First-principles data

According to r²SCAN+rVV10 shifted to the HSE06 gap, C₁₂H₂₁ClN₂O (P1̄) has a threshold energy for direct absorption of 1 per micrometer of 5.08 eV, a calculated absorption onset relative to the band gap of 0.03 eV, a threshold energy for direct absorption of 10 per micrometer of 5.10 eV, a direct contribution to the absorption coefficient at 589 nm of 0.00 per μm and an ideal solar cell efficiency η (thickness L = 0.5 μm, direct absorption) of 0.0 %.
At the r²SCAN+U shifted to the HSE06 gap level, UTl₂RbI₆ (R3) shows a threshold energy for direct absorption of 1 per micrometer of 3.05 eV, a calculated absorption onset relative to the band gap of 0.06 eV, a threshold energy for direct absorption of 10 per micrometer of 3.30 eV, a direct contribution to the absorption coefficient at 589 nm of 0.00 per μm and an ideal solar cell efficiency η (thickness L = 0.5 μm, direct absorption) of 3.5 %.